DFT results

In experiments on Ge (Fd-3m), the defect level above the valence band is 0.13 eV (for Ag, 300 K, acceptor) and the defect level below the conduction band is 0.28 eV (for Ag, acceptor). HSE06 gives Ag on Ge's site in diamond-cubic Ge (Fd-3m) (remark: an unsure finite-size correction; spin-orbit coupling matters here, and is left out; less sure for a partly filled d or f shell; this method missed its lab check) an acceptor level (0/−) above Ev of 0.33 eV and an acceptor level (0/−) below Ec of 0.43 eV.
r²SCAN+rVV10+SOC gives free-standing 2H-WSe₂ monolayer with Sn at the Se site (remark: such values missed their lab check) a double acceptor level (−/2−) above Ev of 1.78 eV, a double acceptor level (−/2−) below Ec of -0.37 eV and a Fermi-level position of the -1/-2 charge-state transition, with the vacuum level as zero of -3.31 eV.
HSE06 gives a Ga dopant on a Dy site in bixbyite Dy₂O₃ (substitutional site 8a, coordination number 6 with O ligands, mean bond length at the site 2.28 Å) (remark: the host's gap may be too narrow; 4f levels left out) a transition level (0/2−) above Ev of 4.85 eV and a transition level (0/2−) below Ec of 0.63 eV.
HSE06 predicts that the N-N pair (N_{O}–N_{O}) in B4 ZnO (energetically preferred configuration in each charge state) (remark: the pair may not be bound; its two charges lie on unlike sites or axes; not checked against measurements) has a double acceptor level (−/2−) above Ev of 2.30 eV, a pressure coefficient of ε(-1/-2) − EV of 11 meV/GPa and a pressure coefficient of the depth of the (-1/-2) charge transition level below the conduction band edge of 5 meV/GPa.
r2SCAN gives Mo on Ga's site in wurtzite GaN (P63mc) (net spin 1 μB at charge +2 and 2 μB at charge +1) (remark: this method missed its lab check) a double donor level (2+/+) above Ev of 0.83 eV and a double donor level (2+/+) below Ec of 1.54 eV.
HSE06 gives interstitial Zn in diamond cubic Si (Fd-3m) (in its lowest form at each charge) a donor level (+/0) above Ev of 0.71 eV, a pressure coefficient of ε(+1/0) − EV of -4 meV/GPa and a pressure coefficient of the depth of the (+1/0) charge transition level below the conduction band edge of -14 meV/GPa.
HSE06 gives Al in an interstitial position in ferroelectric orthorhombic HfO₂ (remark: a lower state may be missing; the host's gap may be too narrow; this method missed its lab check) a transition level (3+/+) above Ev of 4.58 eV, a transition level (3+/+) below Ec of 1.49 eV, a transition level (+/−) above Ev of 5.06 eV and a transition level (+/−) below Ec of 1.01 eV.
DD-RSH-CAM gives Cr on Si's site in GeSi3 (P-4m2) (an ordered alloy, on the 2g site with 2 Si + 2 Ge neighbours at a mean 2.38 Å) (remark: less sure for a partly filled d or f shell; this method missed its lab check) an acceptor level (0/−) above Ev of 0.65 eV and an acceptor level (0/−) below Ec of 0.25 eV.
DD-RSH-CAM gives Cl in an interstitial position in ceria (CeO₂) (Fm3̄m) (remark: a lower state may be missing; r2SCAN misplaces the host's 4f levels; an unsure finite-size correction; this method missed its lab check) a transition level (5+/3+) above Ev of 1.07 eV and a transition level (5+/3+) below Ec of 4.07 eV.
rev-vdW-DF2 predicts that an adatom of Sb on free-standing monolayer 1T-HfS2 (remark: depends on the cell's size; such values missed their lab check) has an acceptor level (0/−) above Ev of 1.34 eV, an acceptor level (0/−) below Ec of -0.12 eV and a Fermi-level position of the 0/-1 charge-state transition, with the vacuum level as zero of -5.18 eV.
r²SCAN+rVV10+SOC gives a vacancy of Sn beside a vacancy of S in free-standing monolayer 1T-SnS2 (remark: one charge is never the lowest in HSE06 (negative U); an unsure charge correction; such values missed their lab check) a double acceptor level (−/2−) above Ev of 2.04 eV, a double acceptor level (−/2−) below Ec of -0.08 eV and a Fermi-level position of the -1/-2 charge-state transition, with the vacuum level as zero of -5.07 eV.
r²SCAN+rVV10 with HSE06 band edges gives a Fe dopant on a W site in tungstenite (WS₂) (P6₃/mmc) (remark: less sure for a partly filled d or f shell; this method missed its lab check) an acceptor level (0/−) above Ev of 0.70 eV and an acceptor level (0/−) below Ec of 0.88 eV.